Formula & Case & Method & Remark & Bader atomic charge Q of the attacked selenium centre [e] & Bader charge q(Se) of the leaving atom [e] \\
\hline
amorphous GeSe2 & reaction Se-Se + HBr → Se-Br + H-Se of one molecule with one Se-Se bond, at one 2.35 Å bond picked as typical, with the attacked Se bonded to 1 Se and 1 Ge, and the leaving Se to 1 Se and 1 Ge at an angle of 91° to the bond, before the molecule comes & r2SCAN+rVV10 & a learned potential made the glass & -0.24 & -0.24 \\